First-principles data

(101) surface of α-cristobalite SiO₂ with a single-silanol density of 4.9 nm⁻², C atom (in C8H14HfNO; bonded to 3 H and O) of the adsorbed product of the step O-Hf(C5H5)(NMe2)2* + MeOH → O-Hf(C5H5)(NMe2)(OMe)* + HNMe2 (earlier: HfCp(NMe2)3 binds at O-H and loses NMe2 as HNMe2), surface concentration Γ = 0.61 nm⁻²; PBEsol ΔSCF on r²SCAN+rVV10 geometries (remark: its lab check passed, but had no case like this; the product may have lower forms); core-level C 1s binding energy (from the vacuum level of the adsorbate-free surface, calibrated to one measured line): 291.90 eV